monoclinic La2YScS6 in P21/c, #14, at 300 K by r2SCAN → third-order anharmonic force in classically sampled thermal configurations as a percent of the harmonic force 18, percentage share of four-phonon interactions in the scattering of heat-conducting phonons 15, percentage of κ_lat carried by phonon coherences 15
monoclinic ZnMnSi2O6 in C2/c, #15, at 600 K by r2SCAN+U → third-order anharmonic force in classically sampled thermal configurations as a percent of the harmonic force 20, percentage share of four-phonon interactions in the scattering of heat-conducting phonons 15, percentage of κ_lat carried by phonon coherences 26
cubic Na4Al3Si3O12I in P-43n, #218, at 600 K by r2SCAN → third-order anharmonic force in classically sampled thermal configurations as a percent of the harmonic force 20, percentage share of four-phonon interactions in the scattering of heat-conducting phonons 26, percentage of κ_lat carried by phonon coherences 51
trigonal Cu2GaCrO4 in P-3m1, #164, at 600 K by r2SCAN+U → third-order anharmonic force in classically sampled thermal configurations as a percent of the harmonic force 22, percentage share of four-phonon interactions in the scattering of heat-conducting phonons 19, percentage of κ_lat carried by phonon coherences 2
rhombohedral Zn2CrV3O8 in R-3, #148, at 600 K by r2SCAN+U → third-order anharmonic force in classically sampled thermal configurations as a percent of the harmonic force 23, percentage share of four-phonon interactions in the scattering of heat-conducting phonons 7, percentage of κ_lat carried by phonon coherences 5
orthorhombic Mn2TiS4 in Imma, #74, at 300 K by r2SCAN → third-order anharmonic force in classically sampled thermal configurations as a percent of the harmonic force 22, percentage share of four-phonon interactions in the scattering of heat-conducting phonons 8, percentage of κ_lat carried by phonon coherences 12
orthorhombic ZnBeSe2 in Pmn21, #31, at 600 K by r2SCAN → third-order anharmonic force in classically sampled thermal configurations as a percent of the harmonic force 27, percentage share of four-phonon interactions in the scattering of heat-conducting phonons 17, percentage of κ_lat carried by phonon coherences 2
Zn3BeS4 in I-42m, at 300 K by r2SCAN → third-order anharmonic force in classically sampled thermal configurations as a percent of the harmonic force 19, percentage share of four-phonon interactions in the scattering of heat-conducting phonons 9, percentage of κ_lat carried by phonon coherences 1
FeCo3 in Fm-3m, at 300 K by r2SCAN → third-order anharmonic force in classically sampled thermal configurations as a percent of the harmonic force 14, percentage share of four-phonon interactions in the scattering of heat-conducting phonons 20, percentage of κ_lat carried by phonon coherences 1
rhombohedral yttrium oxyfluoride in R-3m, #166, at 600 K by r2SCAN → third-order anharmonic force in classically sampled thermal configurations as a percent of the harmonic force 21, percentage share of four-phonon interactions in the scattering of heat-conducting phonons 10, percentage of κ_lat carried by phonon coherences 15
monoclinic RuSbS in P21/c, #14, at 600 K by r2SCAN → third-order anharmonic force in classically sampled thermal configurations as a percent of the harmonic force 17, percentage share of four-phonon interactions in the scattering of heat-conducting phonons 4, percentage of κ_lat carried by phonon coherences 1
monoclinic Cs2UO2Se2 in C2/m, #12, at 300 K by r2SCAN+rVV10 → third-order anharmonic force in classically sampled thermal configurations as a percent of the harmonic force 18, percentage share of four-phonon interactions in the scattering of heat-conducting phonons 14, percentage of κ_lat carried by phonon coherences 4